Simulation summary

| crystal | symmetry | case | method | remark | result |
|---|---|---|---|---|---|
| copper aluminum antimonide (Cu$_2$AlSb) | Pmn2$_1$ | - | MACE-MPA-0 (machine-learned potential) | - | wavenumber of the lowest-lying optical phonon at the Brillouin zone centre (negative if imaginary) 52.38 cm^-1 |
| SnSi$_3$C$_4$ | Pmm2 | - | PET-MAD-S 1.6 (machine-learned potential) | - | wavenumber of the lowest-lying optical phonon at the Brillouin zone centre (negative if imaginary) 172.2 cm^-1 |
| PbSiC$_2$ | P3m1 | (10-10) biaxial strain, ε$_∥$ = -1.5%, ε$_⊥$ = 0 | PBE | - | wavenumber of the lowest-lying optical phonon at the Brillouin zone centre (negative if imaginary) 134.2 cm^-1 |
| Ga$_3$AlP$_3$Sb | Pmm2 | - | PET-OMAD-S (machine-learned potential) | - | wavenumber of the lowest-lying optical phonon at the Brillouin zone centre (negative if imaginary) 59.73 cm^-1 |
| intermetallic IrCu$_2$ | P-3m1 | (0001) plane strained biaxially by -1.5% | PBE | - | wavenumber of the lowest-lying optical phonon at the Brillouin zone centre (negative if imaginary) 84.28 cm^-1 |
| In$_2$AlAsSb$_2$ | P3m1 | at a pressure of 6 GPa | PBEsol | - | wavenumber of the lowest-lying optical phonon at the Brillouin zone centre (negative if imaginary) 16.28 cm^-1 |
| alpha-lead dioxide | Pbcn | (100) plane strained biaxially by -1% | PET-OMAD-S+D3(BJ) (machine-learned potential) | - | wavenumber of the lowest-lying optical phonon at the Brillouin zone centre (negative if imaginary) 63.63 cm^-1 |
| MgZnO2 | P4/mmm | - | PBEsol | - | wavenumber of the lowest-lying optical phonon at the Brillouin zone centre (negative if imaginary) 185.3 cm^-1; average high-frequency dielectric constant 4.274 |
| WP | P-6m2 | - | PET-OMat-S (machine-learned potential) | - | wavenumber of the lowest-lying optical phonon at the Brillouin zone centre (negative if imaginary) 357.1 cm^-1 |
| 2H-indium arsenide | - | (0001) plane strained biaxially by +2% | SevenNet-0 (machine-learned potential) | - | wavenumber of the lowest-lying optical phonon at the Brillouin zone centre (negative if imaginary) 46.52 cm^-1 |
| MoSSe | - | 2D sheet, +1% in-plane biaxial strain | PBEsol | - | wavenumber of the lowest-lying optical phonon at the Brillouin zone centre (negative if imaginary) 127.4 cm^-1 |
| GaAlPSb | Pmm2 | - | PET-MAD-S 1.6 (machine-learned potential) | - | wavenumber of the lowest-lying optical phonon at the Brillouin zone centre (negative if imaginary) 80.10 cm^-1 |
| PbMgSeTe | R3m | in the PbCdSeTe lattice | PET-OMat-S (machine-learned potential) | - | wavenumber of the lowest-lying optical phonon at the Brillouin zone centre (negative if imaginary) 47.99 cm^-1 |
| β-AlNi | - | (111) plane strained biaxially by +4.5% | EAM (force field) | - | wavenumber of the lowest-lying optical phonon at the Brillouin zone centre (negative if imaginary) 264.6 cm^-1 |
| intermetallic MoAg | P4/mmm | - | PBEsol | - | wavenumber of the lowest-lying optical phonon at the Brillouin zone centre (negative if imaginary) 129.5 cm^-1 |
| lutetium gallium aluminum oxide (Lu$_2$GaAlO$_6$) | C2/m | - | LDA | - | wavenumber of the lowest-lying optical phonon at the Brillouin zone centre (negative if imaginary) -134.5 cm^-1 |
| tantalum tungsten nitride (TaW$_2$N$_3$) | P-6m2 | - | PET-OMAD-S (machine-learned potential) | - | wavenumber of the lowest-lying optical phonon at the Brillouin zone centre (negative if imaginary) 82.16 cm^-1 |
| titanium tantalum niobium nitride (Ti$_2$TaNbN$_4$) | Pmm2 | - | SevenNet-0 (machine-learned potential) | - | wavenumber of the lowest-lying optical phonon at the Brillouin zone centre (negative if imaginary) 50.54 cm^-1 |
| tin diselenide (SnSe$_2$) | - | 2D sheet | PBEsol | - | wavenumber of the lowest-lying optical phonon at the Brillouin zone centre (negative if imaginary) 108.9 cm^-1 |
| Ru2RhNi | P3m1 | - | PET-OMat-S (machine-learned potential) | - | wavenumber of the lowest-lying optical phonon at the Brillouin zone centre (negative if imaginary) 114.7 cm^-1 |
| zirconium tin oxide (ZrSnO$_4$) | Cmmm | in the GeSnO$_4$ lattice | PBEsol | - | wavenumber of the lowest-lying optical phonon at the Brillouin zone centre (negative if imaginary) -170.8 cm^-1 |
| h-MgO | P63/mmc | - | rigid-ion Morse (force field) | - | wavenumber of the lowest-lying optical phonon at the Brillouin zone centre (negative if imaginary) 258.6 cm^-1 |
| Mg$_2$Cd$_2$Se$_3$Te | P3m1 | (0001) biaxial strain, ε$_∥$ = +3.6%, ε$_⊥$ = 0 | SevenNet-0+D3(BJ) (machine-learned potential) | - | wavenumber of the lowest-lying optical phonon at the Brillouin zone centre (negative if imaginary) 30.63 cm^-1 |
| platinum(II) sulfide (PtS) | P4$_2$/mmc | (001) plane strained biaxially by +1% | GFN1-xTB (tight binding) | doubtful: it relaxed to a cell whose proportions differ from the given one's by over 8% | wavenumber of the lowest-lying optical phonon at the Brillouin zone centre (negative if imaginary) 76.45 cm^-1 |